First-principles data

## CoPt2 [I4/mmm], +2% biaxial strain in the (001) plane, other dimensions held
GGA-PBEsol results
N(E) within ~0.2 eV of EF: 0.965 states/eV per atom
Fermi-surface average of vF: 4.158 10⁵ m/s
spin polarization around the Fermi energy: -52.24 %
largest on-site spin moment: 1.985 Bohr magnetons
average in-plane normal stress (+ tensile, − compressive): 10.90 GPa